NdAuPb (P63/mmc): theory against experiment

Lattice constant a
- calculated, PBEsol: 4.897 Å
- expt.: 4.764 Å (CaIn2 type, X-ray powder diffraction)

Lattice constant c
- calculated, PBEsol: 7.152 Å
- expt.: 7.628 Å (CaIn2 type, X-ray powder diffraction)